{"formula": "RbKNaSb", "sg": "F-43m", "case": "(110) surface, 14.4 Å film", "xc": "MS2", "EA [eV]": 1.63}
{"formula": "Ti4RuNi3", "sg": "P4/mmm", "case": "Mo substituting for Ru, 1 in 4", "xc": "SOGGA", "density of states within about 0.4 eV of the Fermi energy [states/eV per atom]": 1.180}
{"formula": "MgLaSn", "sg": "P63/mmc, no. 194", "xc": "SG4", "density of states within about 0.4 eV of the Fermi energy [states/eV per atom]": 0.358}
{"formula": "AuAlS2", "sg": "P2/c, no. 13", "case": "(110) surface, d_slab = 12.6 Å", "xc": "HISS", "calculated minimum direct band gap [eV]": 2.193}
{"formula": "Co2Se3 (cobalt sesquiselenide)", "sg": "R-3c, no. 167", "case": "(0001) surface, d_slab = 7.7 Å", "xc": "PBEsol+DMFT", "max. long-lived d moment (PM state) [μB]": 0.086, "largest unscreened (instantaneous) d-shell local moment [μB]": 1.353, "quasiparticle mass renormalisation": 1.232}
{"formula": "WTi8CrC10", "sg": "C2/m", "case": "neutral W-on-Ti antisite (site 2 of 4), 40-atom cell", "xc": "r2SCAN meta-GGA", "density of states within about 0.4 eV of the Fermi energy [states/eV per atom]": 0.248, "spin polarization around the Fermi energy [%]": 2.89, "net magnetic moment of the simulation cell (spin only) [μB]": 4.615, "largest local spin magnetic moment μ_spin [μB]": 2.151}
{"formula": "Fe6Ga4Si3Ge5", "sg": "Amm2, no. 38", "xc": "r2SCAN meta-GGA", "calculated energy gap [eV]": 0.00}
{"formula": "AgBr", "case": "(110) film, about 14 Å thick", "xc": "HSEsol", "IP [eV]": 6.27}
{"formula": "PtNi2Ga", "sg": "I-4m2, no. 119", "case": "neutral Ga_Pt center, relative to the pure elements, supercell of 32 atoms", "xc": "rev-vdW-DF2", "remark": "doubtful: it includes the strain energy of another functional's geometry", "formation energy E_f [eV]": -0.03}
{"formula": "VPd6Sb", "sg": "P4/mmm, no. 123", "xc": "HSE06 hybrid DFT", "density of states within about 0.4 eV of the Fermi energy [states/eV per atom]": 0.341, "spin polarization around the Fermi energy [%]": 25.81, "largest local spin magnetic moment μ_spin [μB]": 1.969}
{"formula": "Zr2Nb2CN3", "sg": "R3m, no. 160", "xc": "r2SCAN+D3(BJ)-ATM", "density of states within about 0.2 eV of the Fermi energy [states/eV per atom]": 0.314}
{"formula": "HfZrAg2", "sg": "P4mm, no. 99", "case": "Nb_Zr center, with 25% niobium", "xc": "GGA-PBEsol", "density of states within about 0.4 eV of the Fermi energy [states/eV per atom]": 0.537}
{"formula": "VSn2Se6", "sg": "R-3", "case": "sheet, 2 layers", "xc": "rVV10", "remark": "not the ground state; doubtful: the cells may differ in a second way, such as a distortion that only some of them made, so their differences needn't come from the stated change", "energy of cleavage [J/m2]": 0.36}
{"formula": "AuCr4GaS8", "sg": "F-43m, no. 216", "case": "Zn_Au center, 1 out of 4", "xc": "HSEsol", "remark": "not the ground state", "net magnetic moment of the simulation cell (spin only) [μB]": 47.25, "largest local spin magnetic moment μ_spin [μB]": 2.902}
{"formula": "ZnMoF6", "sg": "C2/m", "case": "sheet, 2 layers", "xc": "r2SCAN+rVV10", "calculated energy gap [eV]": 0.54}
{"formula": "Al2B6N5P3", "sg": "P3m1, no. 156", "xc": "PET-OMat-S (machine-learned potential)", "ΔE_f [eV atom⁻¹]": -0.53}